DFT results

stibnite (Sb₂S₃), Ga_{Sb} defect, 4c site, 5-fold coordinated by sulfur, average site–S distance 2.70 Å / HSE06 / nearest-neighbour distance d_NN of Ga (neighbour: S), charge 0 2.26 Å / off-center displacement of Ga (charge state 0) 0.66 Å / nearest-neighbour distance d_NN of Ga (neighbour: S), charge -2 2.69 Å / off-center displacement of Ga (charge state -2) 0.32 Å